Calculated properties

ordered Zr₀.₅Ti₀.₅N (space group R-3m), uniaxial strain ∥ [11-20]: -1.2%
functional: DFT-PBE
cell volume per atom: 10.8 Å³/atom

Cd₂Zn (space group I4/mmm)
functional: PET-OMAD-S (machine-learned potential)
cell volume per atom: 18.7 Å³/atom